DFT results

bare Si(111), with adatoms and rest atoms (2×2), surface Si atom (bonded to 4 Si; 1.3 Å below the surface's top heavy atom; one of 9 alike)
functional: HSE06 ΔSCF on r²SCAN+rVV10 geometries
remark: the real surface's full reconstruction is left out
core-level Si 2p3/2 binding energy (from the vacuum level, calibrated to one measured line): 104.23 eV
core-level Si 2p3/2 binding-energy shift (relative to the substrate's own line): 0.12 eV

α-cristobalite SiO2(101) with 4.9 Si-H per nm², surface Si atom (bonded to H and 3 O; level with the surface's top heavy atom; one of 4 alike)
functional: PBEsol ΔSCF on r²SCAN+rVV10 geometries
remark: its lab check passed, but had no case like this
core-level Si 2p3/2 binding energy (from the vacuum level, calibrated to one measured line): 107.81 eV
core-level Si 2p3/2 binding-energy shift (relative to the substrate's own line): -0.32 eV